Q: What does r²SCAN give for cubic Ni2Zn3Si in Fd-3m?
A: The spin polarization of the current (negative for minority spin) is 0.00 %, the ħω_p (minimum over directions) is 4.85 eV, the ω_p (maximum over directions) is 4.85 eV, the electron mean free path–resistivity product λρ_0 is 13.2 10⁻¹⁶ Ω m², the minimum ρλ over the transport axes is 13.2 10⁻¹⁶ Ω m² and the resistivity–mean free path product along the least favorable axis is 13.2 10⁻¹⁶ Ω m².

Task: estimate the r²SCAN result for rhombohedral Tb2RhAl3 in R-3m.
Answer: G 61 GPa and tensile modulus 153 GPa